the reactant complex of the gas-phase oxidative addition RuCl2(CO)2 + HCl → RuHCl3(CO)2, singlet / ωB97X-D3(BJ) / entropy with respect to the infinitely separated reactants (298 K, 1 bar) -130.8 J/(mol K) / sum of Hirshfeld atomic charges Σq over the fragment from reactant 1 -0.18 e
MoOF4···Si(NH2)4 pre-reactive complex leading to Mo(NHSi(NH2)3)(OH)F4 in the gas phase, singlet; second reactant: a molecular model of an amino group; surface modeled: silicon nitride / ωB97X-D3(BJ) / entropy with respect to the infinitely separated reactants (298 K, 1 bar) -160.5 J/(mol K) / sum of Hirshfeld atomic charges Σq over the fragment from reactant 1 -0.24 e
WHCl5···Al(CH3)2Cl product complex formed by gas-phase ligand exchange between WCl6 and AlH(CH3)2, 2S+1 = 1 / ωB97X-D3(BJ) / entropy with respect to the infinitely separated reactants (298 K, 1 bar) -145.0 J/(mol K) / length of the extra chlorine-aluminum bond connecting the two reaction partners 2.42 Å / bond order (Mayer) of the additional Cl···Al bonding interaction between the reactants 0.45 / sum of Hirshfeld atomic charges Σq over the fragment from reactant 1 0.01 e
post-reaction complex of the abstraction TaF5 + SiH3 → TaF4 + SiH3F in the gas phase, multiplicity: doublet / ωB97X-D3(BJ) / entropy with respect to the infinitely separated reactants (298 K, 1 bar) -123.9 J/(mol K) / sum of Hirshfeld atomic charges Σq over the fragment from reactant 1 -0.25 e / fragment spin population of reactant 1 0.99
prereaction complex for the insertion MoOF4(g) + SiCl2(g) → MoO(SiCl2F)F3(g), 2S+1 = 1 / ωB97X-D3(BJ) / entropy with respect to the infinitely separated reactants (298 K, 1 bar) -157.9 J/(mol K) / length of the extra molybdenum-chlorine bond connecting the two reaction partners 2.67 Å / bond order (Mayer) of the additional Mo···Cl bonding interaction between the reactants 0.51 / sum of Hirshfeld atomic charges Σq over the fragment from reactant 1 0.09 e
MoH(O)Cl3···AlH2Cl product complex formed by gas-phase ligand exchange between MoOCl4 and AlH3, 2S+1 = 1 / ωB97X-D3(BJ) (ωB97X-V for some structures) / entropy with respect to the infinitely separated reactants (298 K, 1 bar) -126.8 J/(mol K)
reactant complex of the gas-phase reaction HfCpCl3 + SiH3NHSiH3 → Hf(N(SiH3)2)Cl3 + CpH, singlet; second reactant: a molecular model of an imide bridge; surface modeled: silicon nitride / ωB97X-D3(BJ) / entropy with respect to the infinitely separated reactants (298 K, 1 bar) -222.7 J/(mol K) / length of the extra hafnium-silicon bond connecting the two reaction partners 3.02 Å / bond order (Mayer) of the additional Hf···Si bonding interaction between the reactants 0.18 / length of the extra hafnium-hydrogen bond connecting the two reaction partners 2.44 Å / bond order (Mayer) of the additional Hf···H bonding interaction between the reactants 0.13 / sum of Hirshfeld atomic charges Σq over the fragment from reactant 1 -0.14 e
the reactant complex of the gas-phase ligand exchange Sc(MeCp)3 + AlH3 → ScH(MeCp)2 + AlH2(MeCp), singlet / ωB97X-D3(BJ) / entropy with respect to the infinitely separated reactants (298 K, 1 bar) -138.6 J/(mol K) / sum of Hirshfeld atomic charges Σq over the fragment from reactant 1 0.35 e
CH3CH2OH···cyclo[OSiH2OSiH2OSiH2OSiH2] reactant complex leading to CH3CH2OSiH2OSiH2OSiH2OSiH2OH in the gas phase, singlet; second reactant: a molecular model of a siloxane ring of four Si; surface modeled: silica / ωB97X-D3(BJ) / entropy with respect to the infinitely separated reactants (298 K, 1 bar) -161.8 J/(mol K) / sum of Hirshfeld atomic charges Σq over the fragment from reactant 1 0.14 e
product complex of the gas-phase protolysis Pt(MeCp)(CH3)3 + HI → Pt(CH3)3I + MeCpH, singlet; MeCpH: 1-methylcyclopentadiene / ωB97X-D3(BJ) / entropy with respect to the infinitely separated reactants (298 K, 1 bar) -154.4 J/(mol K) / length of the extra carbon-iodine bond connecting the two reaction partners 4.69 Å / bond order (Mayer) of the additional C···I bonding interaction between the reactants 0.13 / sum of Hirshfeld atomic charges Σq over the fragment from reactant 1 0.31 e
intermediate of the gas-phase reaction Si(CH3)2(N(CH3)2)2 + Si(NH2)4 → Si(CH3)2(NH2)(N(CH3)2) + Si(NH2)3(N(CH3)2), singlet, with both the old and the new bonds; second reactant: a molecular model of an amino group; surface modeled: silicon nitride / ωB97X-D3(BJ) / entropy with respect to the infinitely separated reactants (298 K, 1 bar) -225.8 J/(mol K) / sum of Hirshfeld atomic charges Σq over the fragment from reactant 1 0.07 e
reactant complex of the gas-phase protolysis CuCl + (CH3)3CNH2 → Cu((CH3)3CNH) + HCl, 2S+1 = 1 / ωB97X-D3(BJ) / entropy with respect to the infinitely separated reactants (298 K, 1 bar) -153.2 J/(mol K) / sum of Hirshfeld atomic charges Σq over the fragment from reactant 1 -0.24 e
an intermediate of the gas-phase ligand exchange Ga(CH3)3 + AlCl3 → Ga(CH3)2Cl + Al(CH3)Cl2, singlet, with both the old and the new bonds / ωB97X-D3(BJ) / entropy with respect to the infinitely separated reactants (298 K, 1 bar) -172.3 J/(mol K) / length of the extra gallium-aluminum bond connecting the two reaction partners 2.79 Å / bond order (Mayer) of the additional Ga···Al bonding interaction between the reactants 0.13 / sum of Hirshfeld atomic charges Σq over the fragment from reactant 1 0.18 e
Ga(C2H5)(CH3)2···Al(C2H5)2(CH3) product complex formed by gas-phase ligand exchange between Ga(CH3)3 and Al(C2H5)3, 2S+1 = 1 / ωB97X-D3(BJ) / entropy with respect to the infinitely separated reactants (298 K, 1 bar) -203.0 J/(mol K) / length of the extra gallium-aluminum bond connecting the two reaction partners 2.54 Å / bond order (Mayer) of the additional Ga···Al bonding interaction between the reactants 0.24 / length of the extra carbon-aluminum bond connecting the two reaction partners 2.13 Å / bond order (Mayer) of the additional C···Al bonding interaction between the reactants 0.63 / sum of Hirshfeld atomic charges Σq over the fragment from reactant 1 0.13 e
product complex of the gas-phase ligand exchange Ta((CH3)3CN)(N(CH3)2)3 + AlH3 → TaH((CH3)3CN)(N(CH3)2)2 + AlH2(N(CH3)2), 2S+1 = 1 / ωB97X-D3(BJ) / entropy with respect to the infinitely separated reactants (298 K, 1 bar) -184.2 J/(mol K) / length of the extra tantalum-aluminum bond connecting the two reaction partners 2.89 Å / bond order (Mayer) of the additional Ta···Al bonding interaction between the reactants 0.13 / length of the extra nitrogen-aluminum bond connecting the two reaction partners 1.91 Å / bond order (Mayer) of the additional N···Al bonding interaction between the reactants 0.72 / sum of Hirshfeld atomic charges Σq over the fragment from reactant 1 0.23 e
reactant complex (RC) for the ligand-exchange reaction Rh(CH2CHCH2)(CO)2 + Al(CH3)3 → Rh(CH3)(CO)2 + Al(CH2CHCH2)(CH3)2 in the gas phase, 2S+1 = 1 / ωB97X-D3(BJ) / entropy with respect to the infinitely separated reactants (298 K, 1 bar) -186.6 J/(mol K) / length of the extra rhodium-aluminum bond connecting the two reaction partners 2.65 Å / bond order (Mayer) of the additional Rh···Al bonding interaction between the reactants 0.21 / sum of Hirshfeld atomic charges Σq over the fragment from reactant 1 0.32 e
post-reaction complex of the silylation InCl3 + SiH4 → In(SiH3)Cl2 + HCl in the gas phase, 2S+1 = 1 / ωB97X-D3(BJ) / entropy with respect to the infinitely separated reactants (298 K, 1 bar) -97.2 J/(mol K) / sum of Hirshfeld atomic charges Σq over the fragment from reactant 1 -0.15 e
the reactant complex of the gas-phase protolysis RhCl3 + HI → RhCl2I + HCl, singlet / ωB97X-D3(BJ) (remark: a ground state's spin is unsure) / entropy with respect to the infinitely separated reactants (298 K, 1 bar) -124.3 J/(mol K)
intermediate in the gas-phase formation of RhH(PF3)2 and AlH2Cl from RhCl(PF3)2 and AlH3 via ligand exchange, singlet, both breaking and forming bonds present / ωB97X-D3(BJ) / entropy with respect to the infinitely separated reactants (298 K, 1 bar) -152.7 J/(mol K) / length of the extra rhodium-aluminum bond connecting the two reaction partners 2.72 Å / bond order (Mayer) of the additional Rh···Al bonding interaction between the reactants 0.29 / sum of Hirshfeld atomic charges Σq over the fragment from reactant 1 0.08 e
the reactant complex of the gas-phase oxidative addition W(CO)5 + Si2H6 → W(SiH3)2(CO)5, singlet / ωB97X-D3(BJ) / entropy with respect to the infinitely separated reactants (298 K, 1 bar) -152.1 J/(mol K) / length of the extra tungsten-hydrogen bond connecting the two reaction partners 1.84 Å / bond order (Mayer) of the additional W···H bonding interaction between the reactants 0.37 / sum of Hirshfeld atomic charges Σq over the fragment from reactant 1 0.00 e
the product complex of the gas-phase protolysis Ti(N(CH3)2)4 + N2H4 → Ti(N(CH3)2)3(NH2NH) + HN(CH3)2, singlet / ωB97X-D3(BJ) / entropy with respect to the infinitely separated reactants (298 K, 1 bar) -188.2 J/(mol K) / sum of Hirshfeld atomic charges Σq over the fragment from reactant 1 0.05 e
pre-reaction adduct for gas-phase formation of SiCl2(CH2CH2CH3)(OSiH2OSiH2OH) and HCl from SiCl3(CH2CH2CH3) and HOSiH2OSiH2OH, singlet; path: proton relay through the neighboring OH; second reactant: a molecular model of a pair of neighbouring silanols; surface modeled: silica / ωB97X-D3(BJ) / entropy with respect to the infinitely separated reactants (298 K, 1 bar) -175.8 J/(mol K) / sum of Hirshfeld atomic charges Σq over the fragment from reactant 1 0.07 e
pre-reaction adduct for gas-phase formation of Hf(NH2)I3 and SiI(OSiH3)3 from HfI4 and Si(NH2)(OSiH3)3, singlet; second reactant: a molecular model of an amino group on oxide; surface modeled: silicon oxynitride / ωB97X-D3(BJ) / entropy with respect to the infinitely separated reactants (298 K, 1 bar) -239.1 J/(mol K) / length of the extra hafnium-oxygen bond connecting the two reaction partners 2.33 Å / bond order (Mayer) of the additional Hf···O bonding interaction between the reactants 0.29 / sum of Hirshfeld atomic charges Σq over the fragment from reactant 1 -0.22 e
reactant complex of the gas-phase abstraction Ru(cymene)(chd) + OH → Ru(cyclo[C(CH(CH3)2)CHCHC(CH2)CHCH])(chd) + H2O, doublet; chd: 1,3-cyclohexadiene, cymene: p-cymene / ωB97X-D3(BJ) / entropy with respect to the infinitely separated reactants (298 K, 1 bar) -119.6 J/(mol K) / length of the extra ruthenium-oxygen bond connecting the two reaction partners 1.96 Å / bond order (Mayer) of the additional Ru···O bonding interaction between the reactants 0.80 / sum of Hirshfeld atomic charges Σq over the fragment from reactant 1 0.31 e / fragment spin population of reactant 1 0.97
prereaction complex for the insertion IrCl3(g) + SiH2(g) → Ir(SiH2Cl)Cl2(g), triplet state / ωB97X-D3(BJ) / entropy with respect to the infinitely separated reactants (298 K, 1 bar) -150.6 J/(mol K) / length of the extra chlorine-silicon bond connecting the two reaction partners 3.15 Å / bond order (Mayer) of the additional Cl···Si bonding interaction between the reactants 0.12 / sum of Hirshfeld atomic charges Σq over the fragment from reactant 1 -0.35 e / fragment spin population of reactant 1 1.90
an intermediate of the gas-phase ligand exchange Cu(iPr-amd) + BH3 → CuH + BH2N(C(CH3)(NCH(CH3)2))(CH(CH3)2), singlet, with both the old and the new bonds; iPr-amd: N,N'-diisopropylacetamidinate / ωB97X-D3(BJ) / entropy with respect to the infinitely separated reactants (298 K, 1 bar) -176.4 J/(mol K) / length of the extra copper-boron bond connecting the two reaction partners 2.07 Å / bond order (Mayer) of the additional Cu···B bonding interaction between the reactants 0.40 / length of the extra copper-hydrogen bond connecting the two reaction partners 1.82 Å / bond order (Mayer) of the additional Cu···H bonding interaction between the reactants 0.27 / sum of Hirshfeld atomic charges Σq over the fragment from reactant 1 0.36 e
reactant complex (RC) for the ligand-exchange reaction SiH2I2 + AlH3 → SiH3I + AlH2I in the gas phase, 2S+1 = 1 / ωB97X-D3(BJ) / entropy with respect to the infinitely separated reactants (298 K, 1 bar) -122.1 J/(mol K) / sum of Hirshfeld atomic charges Σq over the fragment from reactant 1 0.22 e
reactant complex of the gas-phase reaction HfCpCl3 + Si(OH)(OSiH3)3 → HfCp(OH)Cl2 + SiCl(OSiH3)3, singlet; second reactant: a molecular model of a lone silanol; surface modeled: silica / ωB97X-D3(BJ) / entropy with respect to the infinitely separated reactants (298 K, 1 bar) -229.4 J/(mol K) / sum of Hirshfeld atomic charges Σq over the fragment from reactant 1 -0.06 e
an intermediate of the gas-phase ligand exchange Co(acac)2 + AlH3 → CoH(acac) + AlH2(acac), quartet, with both the old and the new bonds; acac: acetylacetonate / ωB97X-D3(BJ) / entropy with respect to the infinitely separated reactants (298 K, 1 bar) -135.3 J/(mol K) / length of the extra cobalt-aluminum bond connecting the two reaction partners 2.75 Å / bond order (Mayer) of the additional Co···Al bonding interaction between the reactants 0.24 / sum of Hirshfeld atomic charges Σq over the fragment from reactant 1 0.14 e / fragment spin population of reactant 1 2.93
intermediate in the gas-phase formation of RhI(PF3)2 and AlClI2 from RhCl(PF3)2 and AlI3 via ligand exchange, singlet, both breaking and forming bonds present / ωB97X-D3(BJ) / entropy with respect to the infinitely separated reactants (298 K, 1 bar) -187.7 J/(mol K) / length of the extra rhodium-aluminum bond connecting the two reaction partners 2.86 Å / bond order (Mayer) of the additional Rh···Al bonding interaction between the reactants 0.13 / length of the extra rhodium-iodine bond connecting the two reaction partners 3.18 Å / bond order (Mayer) of the additional Rh···I bonding interaction between the reactants 0.23 / sum of Hirshfeld atomic charges Σq over the fragment from reactant 1 0.06 e
reactant complex of the gas-phase reaction HfCp2Cl2 + Si(OH)2(OSiH3)2 → Hf(OSi(OH)(OSiH3)2)Cp2Cl + HCl, singlet; second reactant: a molecular model of a geminal silanol; surface modeled: silica / ωB97X-D3(BJ) / entropy with respect to the infinitely separated reactants (298 K, 1 bar) -199.8 J/(mol K) / sum of Hirshfeld atomic charges Σq over the fragment from reactant 1 0.08 e
intermediate minimum on the potential energy surface for the gas-phase oxidative addition Mo(CO)5 + SiH4 → MoH(SiH3)(CO)5, singlet, both breaking and forming bonds present / ωB97X-D3(BJ) / entropy with respect to the infinitely separated reactants (298 K, 1 bar) -131.6 J/(mol K) / sum of Hirshfeld atomic charges Σq over the fragment from reactant 1 0.01 e